First-principles data

1. Y3Ca(11-20) slab (P-6m2, no. 187), 7.2 Å thin film: r2SCAN meta-GGA mean density of states in a window of roughly ±0.2 eV centred on E_F 1.783 states/eV per atom
2. Zn3Mg2S4Se (Cm, no. 8): r2SCAN+D3(BJ)-ATM+SOC (remark: doubtful: it includes the strain energy of another functional's geometry) heat of formation -1.2 eV atom⁻¹
3. CuThAsO(100) slab (P4/nmm, no. 129), 5.9 Å thin film: SG4 surface formation energy 1.6 J m⁻²
4. Ga5PAs2Sb2 (Cm), (010) surface, 8.2 Å film: HISS valence band maximum below the vacuum level 5.5 eV
5. SnCu2MgTe4 (I-42m, no. 121), hafnium-on-tin substitution, 1 in every 4 substituted: M06-SX theoretical largest energy gap near the Fermi level 1.391 eV, theoretical occupied-unoccupied gap 1.391 eV
6. 3R-CuYO2, manganese-on-copper substitution, 1 in every 7 substituted: r2SCAN+rVV10 theoretical largest energy gap near the Fermi level 1.085 eV, theoretical occupied-unoccupied gap 1.085 eV; vs observed: undoped CuYO2 (phase not stated): optical gap 3.5 eV
7. Ti4NbGa3 (I4/mcm): SevenNet-l3i5 (machine-learned potential) minimum optical phonon frequency ω_min at the Γ point (imaginary modes negative) 52.82 cm⁻¹
8. Ti8Al3 (C2/m), In substituting for Al (next to 12 Ti), 1 in 9: r2SCAN meta-GGA mean density of states in a window of roughly ±0.4 eV centred on E_F 0.980 states/eV per atom
9. NdAlGe2 (P-3m1): r2SCAN meta-GGA heat of formation -0.6 eV atom⁻¹
10. Cu3AgCo (R3m, no. 160), neutral cobalt vacancy, 35-atom simulation cell, with respect to the elemental phases: PET-OMat-S (machine-learned potential) formation enthalpy 1.2 eV
11. Cd4Hg2SeTe5 (P3m1), neutral Cd-on-Hg antisite (next to 1 Se and 3 Te), 36-atom cell: r2SCANh theoretical largest energy gap near the Fermi level 0.867 eV, theoretical occupied-unoccupied gap 0.867 eV
12. NaH3N2C2O3 (P2_1/m, no. 11), fluorine-on-oxygen substitution (site 1 of 3), 1 in every 12 substituted: r2SCAN meta-GGA theoretical largest energy gap near the Fermi level 1.310 eV, theoretical occupied-unoccupied gap 1.310 eV
13. TiZrMgO5 (Cmc2_1, no. 36), nitrogen-on-oxygen substitution (site 5 of 5), with 10% nitrogen: HSE06 hybrid DFT theoretical largest energy gap near the Fermi level 2.212 eV, theoretical occupied-unoccupied gap 2.212 eV, M_tot per cell 1 μB, largest on-site spin moment 0.675 μB
14. Hg6CdSeS6 (Imm2, no. 44): CAM-B3LYP V/N 27 A^3/atom
15. Ta2LiNaS4 (P-3m1, no. 164): r2SCAN meta-GGA m_h* (harmonic average over directions) 0.574 m0
16. Al4GaP2As3 (Imm2, no. 44): r2SCAN meta-GGA (remark: doubtful) conduction-band effective mass 0.38 m0